{"formula": "Pca2_1 Hf0.5Zr0.5O2 (001) slab in vacuum (8 cation layers)", "case": "polar axis c, Hf and Zr in alternate planes, with 2 H2O taken up on each face per 26 Å² cell, faces named by its polarization as cut", "xc": "r²SCAN+rVV10", "remark": "not checked against measurements; the film left that phase as it relaxed, and what it became depends on the search", "interplanar spacing of cation planes 7 and 8, indexed from the surface the polarization points toward [Å]": 2.769}
{"formula": "Pca2_1 ZrO2 (101) slab in vacuum (8 cation layers)", "case": "polar axis c, in-plane lattice relaxed, with areas as cut, bare, faces named by its polarization as cut", "xc": "r²SCAN+rVV10", "remark": "not checked against measurements; the film left that phase as it relaxed, and what it became depends on the search", "interplanar spacing of cation planes 7 and 8, indexed from the surface the polarization points toward [Å]": 1.561}
{"formula": "Pca2_1 HfO2 (011) slab in vacuum (8 cation layers)", "case": "polar axis c, with 3 H2O taken up on each face per 37 Å² cell", "xc": "r²SCAN+rVV10", "remark": "not checked against measurements", "interplanar spacing of cation planes 7 and 8, indexed from the surface the polarization points toward [Å]": 1.811}